## KZnHgGaSe4 (space group I-4)
HSE06 results
remark: doubtful: the cell and its end members may not have kept one structure
KZn2GaSe4–KHg2GaSe4 mixing energy (I-4 endmembers as reference): 3.114 meV per atom